First-principles data

formula & case & method & remark & deformation energy of the sheet [eV] \\
\hline
single Sn atom on free-standing monolayer 1H-MoSe₂ with a V_MoSe3 vacancy complex (one Mo and three neighbouring Se, cut from the upper face) & activated state for permeation through the membrane & r²SCAN+rVV10 & the top is a crossing of two electronic states & 1.64 \\
one Pt atom on free-standing pristine monolayer 1H-MoS2, at 4% biaxial tension & at the transition state for passing through & r²SCAN+rVV10 & - & 5.46 \\
single Ti atom on freestanding pristine monolayer 1T-PtS₂ & activated state for permeation through the membrane & r²SCAN+rVV10 & - & 3.31 \\
Cd adatom on pristine freestanding monolayer h-BN & activated state for permeation through the membrane & r²SCAN+rVV10 & - & 12.28 \\
K (single atom) / free-standing pristine 1L 1H-NbS₂ & activated state for permeation through the membrane & rev-vdW-DF2 & - & 5.85 \\
one Al atom on free-standing monolayer 1H-WSe2 with two neighbouring empty Se columns & at the transition state for passing through & r²SCAN+rVV10 & - & 2.57 \\
Ca (single atom) / free-standing pristine 1L 1H-WS₂ & activated state for permeation through the membrane & r²SCAN+rVV10 & - & 8.73 \\
Ag single atom on freestanding 1H-MoS₂ (monolayer) with a 21.8° tilt grain boundary of 5-7 dislocation cores and S-S bonds & activated state for permeation through the membrane & r²SCAN+rVV10 & the path didn't fully converge & 2.33 \\